Simulation summary

At the rev-vdW-DF2//r2SCAN+rVV10 level, the reaction MgCl* + F* → Mg vacancy + MgFCl(g) at a top Mg atom (originally bonded to 5 F) on MgF2 surface with (110) orientation (1.58 nm² surface cell) (remark: not checked against measurements; a state may be metastable) shows a desorption energy of the etch product of 4.38 eV.
According to TASK, an O vacancy near the interface of an amorphous HfO2 layer on a WS2 monolayer (5.2 Å deep in the a-HfO2 layer measured from interface 1, bonded to 4 Hf) (remark: one site in one model; one charge is only metastable; includes a wider rearrangement of the stack; not converged with the cell's size; a lower structure may be missing; the same calculation in HSE06 missed its lab check) has a transition level above valence band of monolayer WS2 (+2/+1) of 4.41 eV and a transition level above valence band of monolayer WS2 (+2/0) of 3.34 eV.
At the CCSD(T)//ωB97X-D3(BJ) level, Cl⁺ fragment ion production via e⁻ + ZrClBr → ZrBr + Cl⁺ + 2e⁻ in the gas phase (remark: not checked against measurements; a ground state's spin is unsure) shows a thermochemical threshold energy at 0 K of 18.34 eV.
According to HISS, an As dangling bond (backed by one Al, one Ga and one In) near the interface of Al2O3 on As-terminated In0.5Ga0.5As(001) (0.8 Å into the In0.5Ga0.5As from interface 2, the lower As-terminated (001) face of In0.5Ga0.5As against Al2O3, Fermi level at the VBM of In0.5Ga0.5As, against H2 molecules) (remark: one site in one model; the defect moves or rebonds away from this site; not checked against measurements) has a formation energy from the H-passivated site (charge +1) of -0.22 eV.
According to detailed balance with unit sticking on rev-vdW-DF2, F(ads) on Cu(111) (remark: this method missed its lab check on binding energies) has a log10 of the desorption rate constant in s⁻¹ (200 °C) of -28.4, a log10 of the desorption rate constant in s⁻¹ (300 °C) of -20.9 and a log10 of the desorption rate constant in s⁻¹ (400 °C) of -15.7.
At the PBEsol on r2SCAN+rVV10 geometries level, rutile TiO2 with 1 Zr for Ti in 8 formula units ((110) film clamped to the lattice of IrO2, space group P1, the ideal rutile cell's axes a ≤ b) (remark: this method missed its lab check; for one orientation of the dopants) shows an optical permittivity along a of 7.25, an optical permittivity along b of 7.27 and an optical permittivity along c of 7.76.
According to ωB97M-V/SMD//B3LYP-D4, the aqueous cleavage of the Si-N bond of Si(OH)3-NHSiH3 (a cluster model of silicon nitride) by water (helped by ethylenediamine) (3 further explicit waters, etchant at 1 mol/L, associative path) (remark: this method missed its lab check; ωB97M-V's Si-N barriers are far below those from measured etch rates) has a Gibbs energy barrier at 25 °C (largest rise from the reactants or any minimum reached first) of 68.1 kJ/mol, a log10 of the Eyring rate per bond in s⁻¹ (25 °C, 1 mol/L of etchant) of 0.9 and a log10 of the second-order Eyring rate constant per bond in L mol⁻¹ s⁻¹ (25 °C, dilute limit) of 0.9.
According to GGA-PBEsol, the band of the Si-O stretch of OH bonded to Si (mixed with the motion of the slab's own bonds; bend of OH bonded to Si; the higher in wavenumber of 2 such; one mode per cell) at the reacting site after the step H2O(g) → OH* + H* (at the two atoms of one dimer (bare Si and bare Si)) on clean (2 × 1) Si(001) surface (cell area 2.4 nm²) (remark: the product may have lower forms) has a mean length of the stretching bonds of 1.667 Å.
At the r2SCAN+rVV10 level, strontium-doped ZrO2, monoclinic P21/c polymorph, 3.12% cation-site substitution, 1.56% of O sites vacant as compensation (in-plane cell vectors of the polar phase's (001) plane scaled by +3% biaxial strain, own orientation of lowest energy, one special quasi-random Zr31SrO63 cell) shows a mean Born effective charge of Sr of 2.67 e, a mean Born effective charge of Zr of 5.26 e and a mean Born effective charge of O of -2.63 e.
According to ωB97X-D3(BJ), gaseous MgCp2⁻ (doublet, anion of: bis(cyclopentadienyl)magnesium) (remark: the ion is at best metastable) has a shortest Mg-C distance (center to ligand) of 2.440 Å, a longest Mg-C distance (center to ligand) of 2.845 Å and a Cp-Mg-Cp angle of 141 degrees.
At the PW6B95-D3(BJ)//ωB97X-D3(BJ) level, the gas-phase abstraction IrF6 + H → IrF5 + HF (remark: the same calculation in ωB97M-V missed its lab check on activation energies; spin-contaminated; part of the path wasn't followed, so the barrier may be higher; strong spin-orbit coupling is left out) shows an activation enthalpy at 298 K (from separated reactants, triplet path) of -11.5 kJ/mol.
At the r2SCAN+rVV10 level, HCOOH adsorbed on the clean TiN(100) surface (undissociated, 0.86 molecules/nm²) (remark: this method missed its lab check; the program warned about an electronic state; at best metastable, as a reacted form is lower in r2SCAN+rVV10) shows an adsorption energy (negative if bound) of -1.17 eV.